First-principles data

Formula & Symmetry & System & Method & Remark & Substitution energy [eV] \\
\hline
scandium zinc silicide (Sc3Zn4Si2) & P31m & germanium substitutional on silicon, site fraction 1/6 & MACE-MPA-0 (machine-learned potential) & - & -0.01 \\
TiNb3C2N2 & I4/mmm & Mo substituting for Nb (next to 2 C and 4 N), 1 in 12 & MACE-MPA-0 (machine-learned potential) & - & 1.20 \\
Ba4Mg3 & Cmmm & Pb substituting for Mg, 1 in 12 & mBEEF & doubtful: it includes the strain energy of another functional's geometry & -1.43 \\
NbSe6Te2W3 & P3m1 & arsenic substitutional on tellurium (site 1 of 2), site fraction 1/6 & rev-vdW-DF2 & doubtful: it includes the strain energy of another functional's geometry & 0.45 \\
Li6UO6 (hexalithium uranate) & R-3m & chlorine substitutional on oxygen, site fraction 1/24 & hybrid DFT (HSE06) & doubtful: it includes the strain energy of another functional's geometry & 2.03 \\
AuSb4Te7 & P-3m1 & bismuth substitutional on antimony (site 2 of 2), site fraction 1/12 & vdW-DF2 & doubtful: the cells may differ in a second way, such as a distortion that only some of them made, so their differences needn't come from the stated change & -0.51 \\
barium calcium tin oxide (BaCaSn2O6) & Pmn2_1 & sulfur substitutional on oxygen (site 1 of 4), site fraction 1/24 & MS-B86bl & doubtful: it includes the strain energy of another functional's geometry & 3.73 \\
Ti-Nb-Al compound Ti2NbAl3 & P-3m1 & tantalum substitutional on niobium, site fraction 1/6 & DFT (PBEsol) & - & 0.15 \\
Sr-Ca-Zn compound SrCa2Zn2 & P4/mbm & cadmium substitutional on zinc, site fraction 1/12 & DFT (PBEsol) & - & -0.23 \\
tantalum vanadium germanide (Ta5V5Ge6) & Amm2 & gallium substitutional on germanium (site 2 of 4), site fraction 1/12 & r2SCAN+SOC & - & 0.18 \\
Mn-Pt-Al compound MnPt3Al2 & P4/mmm & gallium substitutional on platinum (next to 8 Al and 4 Pt), site fraction 1/12 & PET-OMat-S (machine-learned potential) & - & 2.13 \\
Fe2GePY & I4mm & arsenic substitutional on phosphorus, site fraction 1/5 & DFT (r2SCAN) & - & 1.01 \\